{"formula": "grain-boundary diffusion of Al along the (10-13)[1-210] symmetric tilt boundary of hcp Ru", "xc": "PBEsol", "remark": "the same calculation in r2SCAN missed its lab check", "segregation energy from the Ru lattice interior, most stable bulk site as reference (negative = stable segregation) [eV]": -0.55}